- Cd$_3$ZnSeTe$_3$ (Pmm2, No. 25), Ga replacing Cd (next to 1 Se and 3 Te), 1/12 substitution: r²SCAN lattice parameter a 4.462 angstrom, unit-cell edge length b 8.976 angstrom, unit-cell edge length c 6.360 angstrom, average nearest-neighbor distance at the 4-coordinate dopant site 2.724 angstrom, ΔV/V (per-atom volumes) -0.035 %
- Hf$_3$Ge$_2$ (hafnium germanide) (P4/mbm, No. 127), Mg replacing Hf (4-fold site), 1/18 substitution: r²SCAN DOS within ~0.4 eV of E$_F$ 0.502 states/eV per atom
- La-Rh-Ga-Sn compound La$_2$Rh$_4$GaSn$_3$ (P$\bar{4}$m2, No. 115): MGGAC DOS within ~0.4 eV of E$_F$ 0.671 states/eV per atom
- Mg-Zr-Sc compound Mg$_6$Zr$_3$Sc$_5$ (Amm2, No. 38): SOGGA11 (remark: doubtful: the cell and its end members may not have kept one structure) alloy formation enthalpy from the I4/mmm parent compounds Mg$_3$Zr$_4$ and Mg$_3$Sc$_4$ -14.30 meV per atom